Computed values

1. WMo3S8, sheet, +4.5% uniaxial strain along a shortest lattice vector, other dimensions held: DFT-PBE calculated Eg 1.14 eV